DFT results

When orthorhombic Co1 Fe1 Ni1(010) [Imm2] (3.5 Å slab) is calculated with DFT (PBE), the work function φ is 4.64 eV.
When monoclinic Ge1 Si1 Ti1(001) [C2/c] (6.5 Å slab) is calculated with vdW-DF2, the work function φ is 3.88 eV.
When a (11$\bar{2}$0) slab of Ba1 Si2 (slab thickness of about 10 Å) is calculated with DFT (PBEsol), the work function φ is 3.11 eV.
When tetragonal Al4 Cu1 Rh1(100) [I422] (12.0 Å slab) is calculated with DFT (PBE), the work function φ is 4.22 eV.
When the (010) surface of Ni2GeSi [Pmn21] (5.3 Å film) is calculated with DFT (PBEsol), the work function φ is 4.74 eV.
When beta-LiPb(110) [Pm$\bar{3}$m] (9.9 Å slab) is calculated with DFT (PBE), the work function φ is 3.70 eV.
We ran DFT-LDA on a two-dimensional crystal of Nb2 S2 Se1 Te1 and found that its work function φ is 5.74 eV.
When a (110) slab of Al1 Au2 (roughly 9 Å in thickness, outermost Al sites occupied by Zn) is calculated with DFT (PBE), the work function φ is 4.79 eV.